When Ag2BiK4Sb in Amm2 is calculated with DFT-r2SCAN, the density is 4.168 g/cm³, the mean distance to the nearest neighbour is 3.160 Å, the lattice constant a is 6.315 Å, the lattice constant b is 10.57 Å, the lattice constant c is 8.390 Å and the mean distance from Ag to its 3 nearest neighbours is 2.870 Å.
When Sc4CSe2S in I-4m2 is calculated with DFT-r2SCAN, the density is 4.401 g/cm³, the mean distance to the nearest neighbour is 2.447 Å, the lattice constant a is 5.235 Å, the lattice constant c is 10.52 Å, the mean distance from S to its 6 nearest neighbours is 2.625 Å and the mean distance from Se to its 6 nearest neighbours is 2.715 Å.
When Hf4Mn2FeCo5 in C2/m is calculated with DFT-PBEsol, the density is 12.25 g/cm³, the mean distance to the nearest neighbour is 2.514 Å, the lattice constant a is 8.428 Å, the lattice constant b is 4.898 Å, the lattice constant c is 8.221 Å and the β of the conventional cell is 110.3 °.
We ran DFT-HSE06 on Ag4GeS6Si in Cm and found that its density is 4.537 g/cm³, its mean distance to the nearest neighbour is 2.274 Å, its lattice constant a is 7.039 Å, its lattice constant b is 11.84 Å, its lattice constant c is 6.363 Å and its β of the conventional cell is 90.62 °.
When Al6Co5Cu2Ir in Pm is calculated with DFT-PBEsol, the density is 7.286 g/cm³, the mean distance to the nearest neighbour is 2.483 Å, the lattice constant a is 4.614 Å, the lattice constant b is 2.696 Å, the lattice constant c is 14.31 Å and the β of the conventional cell is 96.43 °.
When SnSiO3 in Cmcm is calculated with rev-vdW-DF2, the density is 5.646 g/cm³, the mean distance to the nearest neighbour is 1.914 Å, the lattice constant a is 2.777 Å, the lattice constant b is 11.61 Å, the lattice constant c is 7.106 Å and the mean distance from Si to its 6 nearest neighbours is 1.829 Å.
When Cu2IrNiRu2 in C2/m is calculated with DFT-PBEsol, the density is 12.84 g/cm³, the mean distance to the nearest neighbour is 2.568 Å, the lattice constant a is 9.103 Å, the lattice constant b is 5.178 Å, the lattice constant c is 6.368 Å and the β of the conventional cell is 90.56 °.
We ran DFT-r2SCAN on In6Mn3Zr in Pm and found that its density is 7.625 g/cm³, its mean distance to the nearest neighbour is 2.971 Å, its lattice constant a is 6.901 Å, its lattice constant b is 4.302 Å, its lattice constant c is 6.932 Å and its β of the conventional cell is 91.18 °.
We ran DFT-r2SCAN on B8Cr4NbTa3 in Cm and found that its density is 9.806 g/cm³, its mean distance to the nearest neighbour is 2.042 Å, its lattice constant a is 8.865 Å, its lattice constant b is 6.066 Å, its lattice constant c is 6.265 Å and its β of the conventional cell is 110.8 °.
We ran DFT-r2SCAN on Hf4AlGaN2 in P2/m and found that its density is 11.27 g/cm³, its mean distance to the nearest neighbour is 2.399 Å, its mean distance from Ga to its 12 nearest neighbours is 3.044 Å and its mean distance from Al to its 12 nearest neighbours is 3.047 Å.
We ran DFT-r2SCAN on Ag4Cu2Fr2STe3 in Cm and found that its density is 5.341 g/cm³, its mean distance to the nearest neighbour is 2.641 Å, its lattice constant a is 17.95 Å, its lattice constant b is 6.082 Å, its lattice constant c is 9.513 Å and its β of the conventional cell is 121.8 °.
When CoIr3Ni3Ru5 in Imm2 is calculated with DFT-r2SCAN, the density is 14.20 g/cm³, the mean distance to the nearest neighbour is 2.584 Å, the lattice constant a is 3.674 Å, the lattice constant b is 10.98 Å, the lattice constant c is 7.634 Å and the mean distance from Ir to its 12 nearest neighbours is 2.629 Å.
When S3Sb2Se in Cm is calculated with HSE06+D3, the density is 4.620 g/cm³, the mean distance to the nearest neighbour is 2.364 Å, the lattice constant a is 15.55 Å, the lattice constant b is 3.932 Å, the lattice constant c is 11.89 Å and the β of the conventional cell is 124.1 °.
We ran DFT-HSE06 on Cd6Pb2S3Se4Te in Fmm2 and found that its density is 5.477 g/cm³, its mean distance to the nearest neighbour is 2.649 Å, its lattice constant a is 8.751 Å, its lattice constant b is 8.873 Å, its lattice constant c is 25.43 Å and its mean distance from Te to its 4 nearest neighbours is 2.810 Å.
When CuO14S2Sc2Te2 in P-1 is calculated with DFT-r2SCAN, the density is 4.172 g/cm³, the mean distance to the nearest neighbour is 1.716 Å, the lattice constant a is 5.258 Å, the lattice constant b is 7.735 Å, the lattice constant c is 8.098 Å and the mean distance from Sc to its 8 nearest neighbours is 2.346 Å.
We ran DFT-r2SCAN on HgPb4Se5 in C2/m and found that its density is 8.328 g/cm³, its mean distance to the nearest neighbour is 2.971 Å, its lattice constant a is 14.30 Å, its lattice constant b is 4.280 Å, its lattice constant c is 10.52 Å and its β of the conventional cell is 118.1 °.
When Hf5Ni4TiZn2 in I4/mmm is calculated with DFT-r2SCAN, the density is 11.32 g/cm³, the mean distance to the nearest neighbour is 2.717 Å, the lattice constant a is 4.457 Å, the lattice constant c is 19.28 Å, the mean distance from Ti to its 14 nearest neighbours is 2.862 Å and the mean distance from Hf to its 14 nearest neighbours is 2.944 Å.
When Mg2O6TiZr in P2_1/c is calculated with DFT-HSE06, the density is 4.460 g/cm³, the mean distance to the nearest neighbour is 1.983 Å, the lattice constant a is 5.171 Å, the lattice constant b is 5.365 Å, the lattice constant c is 9.188 Å and the β of the conventional cell is 124.0 °.
When MgZnGa2Al2O8 in Imm2 is calculated with DFT-PBEsol, the density is 4.894 g/cm³, the mean distance to the nearest neighbour is 1.938 Å, the lattice constant a is 5.777 Å, the lattice constant b is 5.854 Å, the lattice constant c is 8.249 Å and the mean distance from Zn to its 4 nearest neighbours is 1.965 Å.
We ran DFT-PBEsol on SSc8Te3 in I4mm and found that its density is 4.539 g/cm³, its mean distance to the nearest neighbour is 2.817 Å, its lattice constant a is 5.424 Å, its lattice constant c is 19.26 Å, its mean distance from S to its 6 nearest neighbours is 2.870 Å and its mean distance from Te to its 6 nearest neighbours is 2.952 Å.
When Ca3Ag6Sn5Si in Fmm2 is calculated with DFT-r2SCAN, the density is 6.507 g/cm³, the mean distance to the nearest neighbour is 2.808 Å, the lattice constant a is 6.372 Å, the lattice constant b is 19.25 Å, the lattice constant c is 11.56 Å and the mean distance from Si to its 5 nearest neighbours is 2.570 Å.
When AlGa3La2Y2 in P-4m2 is calculated with DFT-r2SCAN, the density is 5.760 g/cm³, the mean distance to the nearest neighbour is 3.181 Å, the lattice constant a is 5.199 Å, the lattice constant c is 7.379 Å, the mean distance from Al to its 8 nearest neighbours is 3.196 Å and the mean distance from Ga to its 8 nearest neighbours is 3.185 Å.
We ran DFT-r2SCAN on Al2Co6Mg3Si in Immm and found that its density is 5.970 g/cm³, its mean distance to the nearest neighbour is 2.447 Å, its lattice constant a is 4.055 Å, its lattice constant b is 5.739 Å, its lattice constant c is 12.16 Å and its mean distance from Si to its 8 nearest neighbours is 2.429 Å.
We ran DFT-r2SCAN on HgMg4PbSe4Te2 in Cm and found that its density is 4.856 g/cm³, its mean distance to the nearest neighbour is 2.646 Å, its lattice constant a is 7.600 Å, its lattice constant b is 13.80 Å, its lattice constant c is 7.018 Å and its β of the conventional cell is 90.96 °.